First-principles data

Formula; Space group; Case; Functional; Result
TaIrCo; P63/mmc; -; PBEsol+DMFT; "largest screened d-shell local moment in the paramagnetic phase 0.205 μ_B; maximum instantaneous local moment of a d shell 1.415 μ_B; mass enhancement m*/m 1.252"
SnHfSrRaO6; F-43m; Ba-on-Ra substitution (Ba_Ra), 1 in 4; PET-MAD-S 1.6 (machine-learned potential); energy of substitution -0.34 eV